Computed values

Calculations on the reaction HCOOH* → HCO* + OH* on Ru(10-15) precovered with 1.2 dmpd per nm² (1.69 nm² cell, dmpd: 2,4-dimethylpentadienyl) with rev-vdW-DF2 (remark: this method missed its lab check on clean surfaces' barriers; the clean surface's cell may differ in width) yield a transition-state energy relative to that on the clean surface, both referenced to the gas phase of 0.09 eV.